{"compound": "Cu2ScInS4", "space_group": "I-42m", "method": "r2SCAN", "density [g/cm³]": 4.10, "energy above competing phases [meV/atom]": 83, "cohesive energy [eV/atom]": 4.24}
{"compound": "PtCoSr3O5", "space_group": "#15", "method": "r2SCAN+U", "density [g/cm³]": 6.83, "energy above competing phases [meV/atom]": -1}
{"compound": "ZrAlB", "space_group": "Cmcm", "method": "r2SCAN", "density [g/cm³]": 4.94, "energy above competing phases [meV/atom]": 231, "cohesive energy [eV/atom]": 5.76, "states at Fermi level [per eV per atom]": 0.47}
{"compound": "Pt7Ir3Nb3Ta7", "space_group": "#25", "method": "PBE", "density [g/cm³]": 17.65, "energy above competing phases [meV/atom]": 26, "cohesive energy [eV/atom]": 7.55, "states at Fermi level [per eV per atom]": 0.90}
{"compound": "CuBaNa", "space_group": "#164", "method": "r2SCAN", "density [g/cm³]": 3.20, "energy above competing phases [meV/atom]": 23, "cohesive energy [eV/atom]": 2.34, "states at Fermi level [per eV per atom]": 0.62}
{"compound": "D019 Fe3Ge", "space_group": "P63/mmc", "method": "PBE", "density [g/cm³]": 8.28, "energy above competing phases [meV/atom]": 8, "cohesive energy [eV/atom]": 4.71, "states at Fermi level [per eV per atom]": 0.54}
{"compound": "YInZrO5", "space_group": "Cc", "method": "r2SCAN", "density [g/cm³]": 5.86, "cohesive energy [eV/atom]": 6.40}
{"compound": "VMnMgSe3", "space_group": "#156", "method": "r2SCAN+rVV10", "density [g/cm³]": 5.20, "energy above competing phases [meV/atom]": 50, "cohesive energy [eV/atom]": 4.16}
{"compound": "La2NiSnO6", "space_group": "P21/c", "method": "r2SCAN", "density [g/cm³]": 7.09, "energy above competing phases [meV/atom]": 6, "cohesive energy [eV/atom]": 5.98}
{"compound": "Au2SrO4", "space_group": "#88", "method": "r2SCAN", "density [g/cm³]": 9.21, "energy above competing phases [meV/atom]": -220, "cohesive energy [eV/atom]": 4.10}
{"compound": "BiSI", "space_group": "#12", "method": "r2SCAN+D4", "density [g/cm³]": 6.37, "expt.": "BiSI (Pnma): density 6.87 g/cm³ (298 K, X-ray)"}
{"compound": "CoP2", "space_group": "#58", "system": "no spin", "method": "PBE", "density [g/cm³]": 5.10, "cohesive energy [eV/atom]": 4.53, "states at Fermi level [per eV per atom]": 0.32, "expt.": "CoP2 (monoclinic, P21/c): density 5.08 g/cm³ (300 K)"}